m-hafnium oxide, N at the O position next to In at the Hf position, charge +3, spin 1/2, on the O site with 3 Hf at a mean 2.08 Å, about C1 symmetry, nucleus: Hf with 7 O at 2.02 to 2.24 Å and 1 N at 2.58 Å, 2.58 Å from the atom with the most spin by PBEsol on HSE06 geometries (remark: the isotropic part lacks core polarization) → isotropic ¹⁷⁷Hf hyperfine coupling a 19.8 MHz, axial ¹⁷⁷Hf hyperfine coupling b (A∥ = a + 2b) 1.22 MHz